monoclinic HfO$_2$(001) sandwiched between TaN(001) electrodes, Ta atom (bonded to 5 N at 2.08 to 2.75 Å and 1 Cl at 2.48 Å; bonded to the added Cl; in the electrode's outer plane) at Cl on O's site (2.2 Å into the monoclinic HfO2(001) from the electrode's outer plane) in a stack
functional: r²SCAN
remark: one small model of the interface; the stack has a lower, rebuilt form
Ta Bader charge (ground state): 1.96 e

clean (110) surface of tantalum, surface Ta atom (bonded to 10 Ta, and to 2 C and Hf of the adsorbate; 0.1 Å above the adsorbate-free surface's top heavy atom) beside intact adsorbed HfCp(NMe2)3, adsorption density 0.81 nm⁻²
functional: r2SCAN on r2SCAN+rVV10 geometries
remark: partly dissociated, with a bond stretched by over 18%
Ta Bader charge (ground state): 0.19 e
Bader charge of Ta with the core hole (hole charge included): -0.56 e